Calculated properties

tetragonal TaNb₂Mo₂Rh (No. 107) by r²SCAN → average volume per atom 16.5 Å³ per atom